At the r²SCAN level, the (100) surface of MgZnSe2 [Pmn21] (4.1 Å film) shows an E_vac − E_VBM of 6.4 eV.
At the r²SCAN level, RuOs3P2O10 [C2/m] shows an average volume per atom of 12 Å3/atom.
At the WC level, the (101) surface of Ga2Sn2Bi [I4/mmm] (7.5 Å film) shows a WF of 3.8 eV.
According to PBEsol, a neutral S monovacancy (V_{S}) (next to 5 Cd and 1 Sn) in cadmium tin sulfide (Cd3SnS4) [P4/mmm, No. 123] (32-site supercell) has an average DOS within approximately ±0.4 eV of the Fermi level of 0.157 states/eV per atom.
According to r²SCAN+D3(BJ)-ATM, InN2SbTi4 [P-6m2, No. 187] (remark: doubtful: it includes the strain energy of another functional's geometry) has a formation enthalpy of -1.2 eV/atom.
At the HSE06 level, a Rh atom occupying an Al lattice site (Rh_{Al}) in intermetallic Pt3Al [Pm-3m, No. 221] (1 out of 8) shows a substitution energy E_sub of 4.1 eV.
According to HISS+SOC, a nanosheet of PtS2Se2Sn (remark: doubtful: the step to a band edge, which was taken from another method's bands, may not hold here) has an electron affinity (EA) of 4.5 eV.
At the PBEsol+DMFT level, BaLa2RuO6 [R-3] shows a highest long-lived on-site d-electron moment in the paramagnetic (PM) phase of 1.744 μ_B and a max. d-shell μ_inst of 2.101 μ_B.